First-principles data

DFT-PBEsol gives the (100) intermetallic Y₃Pt surface (space group No. 62) (film 7.0 angstroms in thickness) a work function of 2.52 eV.
DFT-PBEsol gives a (100) film of SrMg2PtGa (about 9 Å thick) a D(E) averaged from about 0.2 eV below to about 0.2 eV above E_F of 0.548 states/eV per atom.